First-principles data

At the r2SCAN level, a neutral F vacancy defect in orthorhombic SrSbF$_{5}$ (Pbcm) (Wyck. 4d, frac. coords [0.08, 0.21, 0.25], F-rich regime) shows a defect formation energy of 5.13 eV.
According to r2SCAN, the (001) face of tetragonal Nb-Mo compound Nb$_{7}$Mo (P4/mmm) (outermost layer Nb, subsurface Nb, Nb and Mo) has a work function of 3.53 eV.
According to r2SCAN+rVV10, the (0001) face of rhombohedral SrBi$_{2}$Se$_{4}$ (strontium bismuth selenide) (R$\bar{3}$m) (outermost layer Se, subsurface Bi) has a surface energy of 0.15 J/m2.
According to HSE06, the Si-vacancy pair (Si$_\text{As}$–Vac$_\text{As}$) in cubic GaAs has a transition level above valence band (+2/0) of 0.29 eV, a transition level below conduction band (+2/0) of 1.06 eV, a transition level above valence band (0/-2) of 1.04 eV and a transition level below conduction band (0/-2) of 0.31 eV.
At the r2SCAN+rVV10 with HSE06 band edges level, an In vacancy defect in tetragonal AgCd$_{2}$InSe$_{4}$ (silver cadmium indium selenide) (I$\bar{4}$2m) (remark: further charges may be stable) shows a unpaired electrons (charge +2) of 1, a unpaired electrons (charge 0) of 1, a unpaired electrons (charge -1) of 0.00 and a unpaired electrons (charge -2) of 1.
According to r2SCAN with HSE06 band edges, a N-on-Si antisite in monoclinic SrSi$_{7}$N$_{10}$ (Pc) (site at 0.65 0.38 0.28, multiplicity 2, Wyckoff letter a) (remark: further charges may be stable) has a unpaired electrons (charge +1) of 0.00, a unpaired electrons (charge 0) of 1, a unpaired electrons (charge -1) of 0.00, a unpaired electrons (charge -2) of 1 and a unpaired electrons (charge -3) of 0.00.
According to r2SCAN, a single manganese impurity atom in orthorhombic Ir$_{2}$Si (iridium silicide) (Pnma) (remark: it replaces Si) has a heat of solution at saturation of 0.49 eV, a change of volume of 1.0 Å³ per solute atom and a solute moment of 3.4 μB.
According to HSE06, S at the N position in tetragonal ThNBr (P4/nmm) has a transition level above valence band (+1/0) of 3.60 eV and a transition level below conduction band (+1/0) of 0.03 eV.